First-principles data

[TM] (010) orthorhombic MoPt5 surface (space group #65), 11.8 Å thick: density of states within about 0.2 eV of the Fermi level = 1.273 states/eV per atom
[r2SCAN] monoclinic Co3Se4O10Cl2 (space group #12), Cu on the Co site (site 2 of 2), site fraction 1/6: lattice constant a = 7.220 Å, lattice constant b = 13.93 Å, lattice constant c = 5.842 Å, mean distance from the doped site to its 4 nearest neighbours = 2.073 Å, change in volume per atom = -0.622 %